Compound & Symmetry & Case & Method & Remark & Result & measured \\
\hline
Pb$_{2}$STe & #166 & - & PBEsol & - & average volume per atom 29 Å3/atom & - \\
Ge3Si3N8 & Pm & Sb substituting for Ge (site 2 of 3), 1 in 6 & PBE & - & unit-cell parameter a 8.048 Å; b 3.041 Å; lattice constant c 7.983 Å; average bond length at the dopant site (4 nearest neighbors) 2.032 Å; ΔV$_{atom}$/V$_{atom}$ 3.964 % & - \\
(11$\bar{2}$0) InBAs$_{2}$ surface & #156 & 3.8 Å film & PBEsol & - & E$_{surf}$ 0.2 J m-2 & - \\
PdFeAs$_{2}$Se$_{2}$ & #4 & - & PBEsol & - & Debye temperature from elastic wave velocities 425.4 K & - \\
MoWSi4 & Cmmm & - & PBEsol & - & theoretical density 8.139 g cm⁻³; mean NN distance 2.591 Å; unit-cell parameter a 4.523 Å; b 7.822 Å; lattice constant c 4.523 Å; average distance d$_{avg}$ from W to the 10 nearest atoms 2.608 Å & - \\
Al$_{2}$Bi$_{2}$Cu$_{2}$S$_{3}$Cl$_{8}$ & #176 & Pb on the Bi site (PbBi), 1 in 4 & PBE+D3(BJ) & - & ΔE$_{sub}$ -0.3 eV & - \\
Zn$_{2}$SSe & #115 & neutral Zn vacancy defect (VZn), 32-atom cell, from the pure elements & PBE & - & formation enthalpy 3.5 eV & - \\
cubic palladium diselenide & - & P on the Se site (PSe), 1 in 16 & PW91 & doubtful: it includes the strain energy of another functional's geometry & ΔE$_{sub}$ -0.1 eV & - \\
(110) CdNiCoGe surface & #99 & 6.0 Å film & PBEsol & - & work function Φ 4.6 eV & - \\
NiSePS$_{2}$ & #5 & two-dimensional structure, 2 layers & PBE+D3(BJ) & - & magnetic moment per atom 0.4 μB per atom & - \\
(001) ReMo$_{2}$ surface & #69 & 13.2 Å film & PBE & - & density of states within about 0.2 eV of the Fermi energy 1.078 states/eV per atom & - \\
η-AuSn4 & Ccce & (001) surface, 9.8 Å film & r2SCAN & - & E$_{surf}$ 0.4 J m-2 & - \\
PbSnSe2Te & R3m & neutral Pb-on-Sn antisite, 35-atom cell & r2SCAN & - & density of states within about 0.4 eV of the Fermi energy 0.420 states/eV per atom & - \\
Mg$_{3}$ICl$_{5}$ & #157 & two-dimensional structure, 1 layer & r2SCAN+D3(BJ) & - & enthalpy of formation -2.0 eV per atom & - \\
(010) zirconium titanate surface & #18 & 5.1 Å film & rigid-ion Morse (force field) & - & E$_{surf}$ 1.8 J m-2 & - \\
Al$_{2}$PdAg & #225 & - & PBE & - & average volume per atom 15 Å3/atom & - \\
RuNi & R-3m & - & PBE & - & density of states within about 0.2 eV of the Fermi energy 1.385 states/eV per atom; Fermi-surface average of v$_{F}$ 3.565 10⁵ m/s & - \\
WMoSTe3 & P3m1 & neutral S interstitial, 24-atom cell & rev-vdW-DF2 & doubtful & total magnetic moment per cell 0.097 Bohr magnetons & - \\
niobium stannide & #221 & - & WC & - & calculated band gap E$_{g}$ 0.0 eV & Nb3Sn (A15, Pm-3n): band gap 0 eV (a metal, no gap) \\
(110) tungsten diarsenide surface & #12 & 12.4 Å film & r2SCAN & - & calculated band gap E$_{g}$ 0.0 eV & - \\
GaInSe$_{2}$ & #8 & - & PBE+rVV10L & doubtful: it includes the strain energy of another functional's geometry & enthalpy of formation -0.5 eV per atom & - \\
Zn$_{2}$CdS$_{3}$ & #146 & P on the S site (PS) (site 4 of 4), 1 in 12 & PET-OMat-S (machine-learned potential) & - & ΔE$_{sub}$ 2.0 eV & - \\
beta-InSe & P63/mmc & neutral In vacancy, 32-atom cell & r2SCAN+D3(BJ) & doubtful: the moment doesn't fit the electron count, so bands are partly filled on this k-mesh & total magnetic moment per cell 0.555 Bohr magnetons; largest single-site spin moment (m$_{max}$) 0.045 Bohr magnetons & - \\
AlB$_{3}$N$_{2}$P$_{2}$ & #44 & - & PBE & - & CBM effective mass 0.67 m0 & - \\